a vacuum-separated ZrO2 (110) slab containing 2 cation planes and constructed from the tetragonal structure (space group P42/nmc) (H2O adsorbed on both surfaces at 2 per 26 Å² each, indexed to lattice parameters 3.6, 3.6 and 5.2 Å) was studied in r2SCAN+rVV10 (remark: not checked against measurements), where its out-of-plane distance between metal-ion layers 1 and 2, numbered from each free surface and averaged over the two equals 2.548 Å.
a Pca2_1 Hf0.5Zr0.5O2 (011) slab in vacuum (8 cation layers) (polarization along the c axis, alternating Hf/Zr layers, per 37 Å² surface cell: 1 adsorbed H2O per side, 1 H⁺ moved from the positive to the negative side) was studied in r2SCAN+rVV10 (remark: not checked against measurements), where its interplanar spacing of cation planes 1 and 2, indexed from the surface the polarization points toward equals 1.386 Å, its interplanar spacing of cation planes 2 and 3, indexed from the surface the polarization points toward equals 1.979 Å, its interplanar spacing of cation planes 3 and 4, indexed from the surface the polarization points toward equals 1.723 Å, its interplanar spacing of cation planes 4 and 5, indexed from the surface the polarization points toward equals 1.835 Å, its interplanar spacing of cation planes 5 and 6, indexed from the surface the polarization points toward equals 1.743 Å and its interplanar spacing of cation planes 6 and 7, indexed from the surface the polarization points toward equals 1.856 Å.
a free-standing (110) film of 8 cation layers cut from polar orthorhombic (Pca21) HfO2 (polar axis c, 1×2 cell, bare) was studied in r2SCAN+rVV10 (remark: not checked against measurements), where its out-of-plane distance between metal-ion layers 1 and 2, numbered from each free surface and averaged over the two equals 1.296 Å, its out-of-plane distance between metal-ion layers 2 and 3, numbered from each free surface and averaged over the two equals 2.209 Å, its out-of-plane distance between metal-ion layers 3 and 4, numbered from each free surface and averaged over the two equals 1.483 Å and its out-of-plane distance between metal-ion layers 4 and 5, numbered from each free surface and averaged over the two equals 2.116 Å.